- MgYAlSi2 in P3m1: PET-OMat-S (machine-learned potential) compression modulus 64 GPa
- InGa3Sb3As in Pmm2: MACE-MPA-0 (machine-learned potential) lowest optical-branch frequency at the BZ center (negative for an imaginary mode) 43.15 cm-1
- Cd6S2Se3Te in P3m1, No. 156: PET-OMat-S (machine-learned potential) (remark: without LO-TO splitting) top zone-centre optical mode 266 cm-1
- LaPt2Mg2 in P4/mmm, No. 123: DFT-PBEsol (remark: without LO-TO splitting) top zone-centre optical mode 347 cm-1
- BaAl2O4 in Ama2, No. 40, -1% (001) biaxial strain: SCAN+rVV10 elastic strain energy 2.049 meV/atom, ⟨σ_∥⟩ (tension positive) -2.097 GPa
- OF2 in I41/amd, at 1 GPa: HSE06+D3 (remark: without LO-TO splitting) top zone-centre optical mode 1068 cm-1
- VNb4N5 in P-6m2, No. 187: HISS average volume per atom 10.1 Å^3/atom
- CdHg2Zn2Te5 in R3m, No. 160: HISS+SOC average volume per atom 32.0 Å^3/atom